Calculated properties

RbY<sub>2</sub>TlS<sub>4</sub> [P-6m2] was studied in HISS (remark: doubtful), where its electron band mass equals 1.71 m₀. As measured, NaMnBi (P4/nmm) has an ordered moment of 4.58 μB (PbFCl type, for Mn, extrapolated to 0 K). NaMnBi [P4/nmm] was studied in AM05+U, where its largest atomic spin magnetic moment equals 4.341 μB.